Computed values

At the r2SCAN+rVV10 level, HgTe4Y2 (space group Fd-3m, no. 227) shows a density of 5.98 g/cm³, an energy above competing phases of 30 meV/atom, a cohesive energy of 3.98 eV/atom and a states at Fermi level of 0.03 per eV per atom. According to r2SCAN meta-GGA, CaHfO3 (space group Cmcm, no. 63) has a density of 7.12 g/cm³ and a cohesive energy of 6.98 eV/atom. According to r2SCAN+rVV10, Au3BiPd4Pt2 (space group Imm2, no. 44) has a density of 16.36 g/cm³, an energy above competing phases of 32 meV/atom, a cohesive energy of 4.52 eV/atom and a states at Fermi level of 0.42 per eV per atom. According to r2SCAN meta-GGA, AcAl3 (space group P63/mmc, no. 194) has a density of 5.23 g/cm³, an energy above competing phases of -16 meV/atom, a cohesive energy of 3.98 eV/atom and a states at Fermi level of 0.36 per eV per atom. At the r2SCAN+D4 level, AgBiCuS4Sb (space group Pmn21, no. 31) shows a density of 5.78 g/cm³ and an energy above competing phases of 35 meV/atom. At the r2SCAN+rVV10 level, BaInP2Rb (space group C2/m, no. 12) shows a density of 4.20 g/cm³ and a cohesive energy of 3.35 eV/atom. At the HSE06 hybrid DFT level, CrMg2O12V6 (space group Cc, no. 9) shows a density of 4.41 g/cm³ and an energy above competing phases of 36 meV/atom. According to r2SCAN meta-GGA, LiZr2Ta2C3O2 (space group P2/m) has a density of 8.82 g/cm³, an energy above competing phases of 54 meV/atom, a cohesive energy of 7.39 eV/atom and a states at Fermi level of 0.26 per eV per atom. According to r2SCAN+rVV10, PbS6Zn5 (space group C2/m, no. 12) has a density of 4.84 g/cm³, an energy above competing phases of 35 meV/atom and a cohesive energy of 3.39 eV/atom. According to DFT (PBEsol), Cu16Mg6Si7 (space group Fm-3m, no. 225) has a density of 5.85 g/cm³, an energy above competing phases of -22 meV/atom and a states at Fermi level of 0.20 per eV per atom. Measurements on it find a density of 5.57 g/cm³ (Th6Mn23 type). According to r2SCAN meta-GGA, Dy3NiPd (space group C2/m, no. 12) has a density of 9.39 g/cm³, an energy above competing phases of -1 meV/atom and a states at Fermi level of 0.67 per eV per atom. At the r2SCAN+rVV10 level, BeCu4Ga5LiMg9Te20 (space group I-4, no. 82) shows a density of 4.74 g/cm³, an energy above competing phases of 33 meV/atom and a cohesive energy of 3.24 eV/atom. At the r2SCAN meta-GGA level, O12Ti5Zn2 (space group C2/m, no. 12) shows a density of 4.30 g/cm³, an energy above competing phases of 23 meV/atom and a cohesive energy of 6.14 eV/atom. At the r2SCAN meta-GGA level, KMn4Se8 (space group R-3m, no. 166) shows a density of 4.82 g/cm³, an energy above competing phases of 112 meV/atom, a cohesive energy of 3.31 eV/atom and a states at Fermi level of 0.35 per eV per atom. According to r2SCAN meta-GGA, Cu3O12Ti4Y (space group Im-3, no. 204) has a density of 5.42 g/cm³, an energy above competing phases of 32 meV/atom, a cohesive energy of 6.09 eV/atom and a states at Fermi level of 0.27 per eV per atom. At the r2SCAN meta-GGA level, Hg3Al2C (space group P63/mmc) shows a density of 10.97 g/cm³, a cohesive energy of 2.66 eV/atom and a states at Fermi level of 0.308 per eV per atom. At the r2SCAN+rVV10 level, GdCuHg7Zn7Se8S8 (space group Cm) shows a density of 6.41 g/cm³, an energy above competing phases of 123 meV/atom and a cohesive energy of 2.84 eV/atom. At the r2SCAN+rVV10 level, Ga4Ge2KPt (space group P4/mmm, no. 123) shows a density of 7.01 g/cm³, a cohesive energy of 3.74 eV/atom and a states at Fermi level of 0.266 per eV per atom. At the r2SCAN meta-GGA level, CrMn5N2 (space group Cmmm) shows a density of 6.17 g/cm³, a cohesive energy of 4.01 eV/atom and a states at Fermi level of 0.409 per eV per atom. According to r2SCAN meta-GGA, Al6C5 (space group C2/m) has a density of 3.02 g/cm³ and a cohesive energy of 5.50 eV/atom. According to DFT (PBEsol), N5Th4Ti (space group Immm, no. 71) has a density of 11.13 g/cm³, an energy above competing phases of 68 meV/atom and a states at Fermi level of 0.44 per eV per atom. At the r2SCAN+rVV10 level, Cd3Pd2 (space group P4132, no. 213) shows a density of 10.30 g/cm³, an energy above competing phases of 82 meV/atom, a cohesive energy of 2.89 eV/atom and a states at Fermi level of 0.38 per eV per atom. According to DFT (PBEsol), InPdPtTl (space group Cmcm, no. 63) has a density of 13.75 g/cm³, an energy above competing phases of 83 meV/atom and a states at Fermi level of 0.32 per eV per atom. According to r2SCAN meta-GGA, Al4InN5 (space group I-4, no. 82) has a density of 4.31 g/cm³, an energy above competing phases of 43 meV/atom and a cohesive energy of 5.35 eV/atom. According to r2SCAN+U, Ca5O10V2 (space group P21/c, no. 14) has a density of 2.99 g/cm³ and an energy above competing phases of 69 meV/atom. According to DFT (PBEsol), CN2Nb4 (space group I4/mmm, no. 139) has a density of 8.19 g/cm³, an energy above competing phases of 53 meV/atom and a states at Fermi level of 0.46 per eV per atom. According to DFT (PBEsol), PdPt3Sc4O14 (space group R-3m) has a density of 7.71 g/cm³ and an energy above competing phases of -2 meV/atom. According to r2SCAN meta-GGA, LiS4Sc3 (space group R-3m, no. 166) has a density of 3.15 g/cm³, an energy above competing phases of 24 meV/atom, a cohesive energy of 5.24 eV/atom and a states at Fermi level of 0.39 per eV per atom. According to r2SCAN meta-GGA, half-Heusler HfPdSn (space group F-43m, no. 216) has a density of 10.64 g/cm³, an energy above competing phases of -173 meV/atom and a cohesive energy of 5.36 eV/atom. According to r2SCAN meta-GGA, CdLa3P3Te (space group R3m, no. 160) has a density of 5.34 g/cm³, an energy above competing phases of 34 meV/atom and a cohesive energy of 4.64 eV/atom. At the r2SCAN+rVV10 level, AsLaSe4Sr4 (space group I4/m, no. 87) shows a density of 4.83 g/cm³, an energy above competing phases of 42 meV/atom and a cohesive energy of 4.82 eV/atom. At the r2SCAN meta-GGA level, Cl15Li31MnO8S (space group P4mm, no. 99) shows a density of 2.14 g/cm³, an energy above competing phases of 29 meV/atom and a cohesive energy of 3.71 eV/atom.